Calculated properties

crystal; space group; case; method; remark; result; measured
tetragonal Er2RhPt; P4/mmm; -; PBE; 4f moments left out; magnetization M 0.00 μ_B/atom; -
cubic Zr2C; Fd-3m; -; r²SCAN; -; calculated energy gap 0.00 eV; -
KIr4SiAs2; P4/mmm; no spin; r²SCAN; -; "density ρ 10.89 g cm⁻³; atomization energy per atom 5.47 eV per atom; density of states at the Fermi energy 0.409 per eV per atom"; -
hexagonal Mn2CoBe3; P63/mmc; -; r²SCAN; -; V/N 9.9 Å³ per atom; -
monoclinic LiCd4As3; Cm; -; r²SCAN; -; magnetization M 0.00 μ_B/atom; -
rhombohedral KFe3F7; R-3; -; r²SCAN+U+rVV10; -; V/N 15.8 Å³ per atom; -
tetragonal UO2Cl2; I4/mmm; -; r²SCAN; -; formation energy from the elements -2.55 eV per atom; UO2Cl2 (Pnma): formation enthalpy = -1243.9 kJ/mol (298.15 K)
TiNbGaC; R-3m; -; r²SCAN; -; calculated energy gap 0.00 eV; -
triclinic Ca4TiN4; P-1; -; PBE; -; calculated direct gap E_g^dir 1.65 eV; -
BiHgS2Cl; P21/m; -; LDA; -; V/N 24.8 Å³ per atom; -
trigonal Mg3Fe2O4(OH)4; P-3m1; -; HSE06; -; E_g^HSE06 1.37 eV; -
tetragonal Cs2CaSnPo4; I-42m; -; r²SCAN+rVV10; -; calculated direct gap E_g^dir 1.35 eV; -
orthorhombic AlPO4; Imm2; -; PBE; -; formation energy from the elements -2.57 eV per atom; AlPO4 (α, berlinite): formation enthalpy = -1733.8 kJ/mol, or -2.995 eV/atom (298.15 K)
monoclinic TlAuTe2; P2/m; -; r²SCAN; -; formation energy from the elements -0.17 eV per atom; -
monoclinic Fe2SeI4; C2; -; r²SCAN; -; "density ρ 4.31 g cm⁻³; atomization energy per atom 2.73 eV per atom"; -
TlBI4; I-4; -; r²SCAN; -; formation energy from the elements -0.31 eV per atom; -